(21-31) Co4UB surface (P6/mmm, hexagonal) by r2SCAN => specific surface energy 2.4 J m-2
(010) clinopyroxene MnCaSi2O6 surface by r²SCAN+U => specific surface energy 1.0 J m-2
CsTl3Se2 (C2/m), (201) surface by r2SCAN => specific surface energy 0.1 J m-2
(010) CsP5 surface (Pmc2_1, orthorhombic) by r²SCAN+rVV10 => specific surface energy 0.2 J m-2
(100) AlGa2P3 surface (I-4m2, tetragonal) by r2SCAN => specific surface energy 1.0 J m-2
(001) SnZnCu2Se4 surface (I-42m, tetragonal) by r2SCAN => specific surface energy 0.3 J m-2
(3-2-12) Ta12SnCa7O38 surface (R3, rhombohedral) by r2SCAN => specific surface energy 0.9 J m-2
(001) ordered ZnSiSb0.5As1.5 surface (C2, monoclinic) by r²SCAN+rVV10 => specific surface energy 0.8 J m-2